AgAsSe3 (space group Pc), no spin
functional: r²SCAN+rVV10
volume per atom: 28 A^3/atom